crystal & space group & functional & CIE L* & colour parameter a* & b* (CIELAB color) & chroma in the CIE L*a*b* colour space \\
\hline
Al$_{8}$WHf$_{3}$ & R3m, No. 160 & r2SCAN & 79 & 0.00 & -1 & 1 \\
AgSmSi & P$\bar{6}$2m, No. 189 & r2SCAN & 75 & 0.00 & -3 & 3 \\
CuSrGe & Imm2, No. 44 & r2SCAN & 75 & -1 & -3 & 3 \\
Y2AlSn & P21/m & r2SCAN & 71 & -2 & 2 & 3 \\
IrTi$_{3}$ & Fm$\bar{3}$m, No. 225 & r2SCAN & 80 & -2 & 5 & 6 \\
PbHgNa$_{2}$ & Cmcm, No. 63 & r2SCAN & 83 & 2 & 3 & 4 \\
Mg8Ir2Zn & C2/m & r2SCAN & 84 & -1 & 2 & 2 \\
Ru$_{3}$Ta & Imm2, No. 44 & r2SCAN & 85 & 0.00 & -2 & 2 \\